DFT results

PBEsol on HSE06 geometries predicts that Mg on Hf's site next to Mg on Hf's site in HfO2 (Pca21) (charge -1, spin 1/2, about C1 symmetry, nucleus: O with 1 O at 1.33 Å, 2 Mg at 2.25 to 2.30 Å and 1 Hf at 2.50 Å, 1.33 Å from the atom with the most spin) (remark: this charge is never the stable one; the electron may be partly the host's own) has an isotropic ¹⁷O hyperfine constant A_iso of -12.2 MHz, a uniaxial hyperfine constant b of the oxygen-17 nucleus (A∥ = a + 2b) of -60.9 MHz and a spin density integrated over the atom's Voronoi cell of 0.359 electrons. PBEsol on HSE06 geometries gives a N_O-Cu_i pair in α-Al2O3 (R-3c, No. 167) (charge +1, spin 1/2, about C1 symmetry, nucleus: O with 4 Al at 1.89 to 2.12 Å and 1 Cu at 2.04 Å, 2.04 Å from the atom with the most spin) an isotropic ¹⁷O hyperfine constant A_iso of -13.7 MHz, a uniaxial hyperfine constant b of the oxygen-17 nucleus (A∥ = a + 2b) of -7.87 MHz, a ¹⁷O quadrupole coupling constant of 2.04 MHz and a spin density integrated over the atom's Voronoi cell of 0.042 electrons. r²SCAN on HSE06 geometries gives a Ta_Zr-H_i pair in monoclinic ZrO2 (charge -1, spin 1/2, about C1 symmetry, nucleus: O with 2 Zr at 2.02 to 2.11 Å, 1 Ta at 2.09 Å and 1 H at 2.15 Å, 2.09 Å from the atom with the most spin) (remark: in a test radical the isotropic part was over 25% off the all-electron value) an isotropic ¹⁷O hyperfine constant A_iso of -0.68 MHz and a uniaxial hyperfine constant b of the oxygen-17 nucleus (A∥ = a + 2b) of -2.66 MHz. DD-PBE0 on HSE06 geometries gives F on O's site next to Y on Zr's site in HfZrO4 (Pc) (polar orthorhombic phase, Hf and Zr in alternate (001) planes, charge +1, spin 1/2, on the O site with 1 Hf and 2 Zr at a mean 2.11 Å, about C1 symmetry, nucleus: O with 2 Hf at 2.05 to 2.29 Å and 1 Zr at 2.17 Å, 2.39 Å from the atom with the most spin) (remark: a lower, rearranged state exists) an isotropic ¹⁷O hyperfine constant A_iso of -31.9 MHz, a uniaxial hyperfine constant b of the oxygen-17 nucleus (A∥ = a + 2b) of -43.8 MHz, a ¹⁷O quadrupole coupling constant of -4.36 MHz and a spin density integrated over the atom's Voronoi cell of 0.268 electrons.